Simulation summary

rev-vdW-DF2 predicts that F2O6P2Ti in P-3 (remark: doubtful) has a direction-averaged hole mass mh (harmonic mean) of 3.854 m0.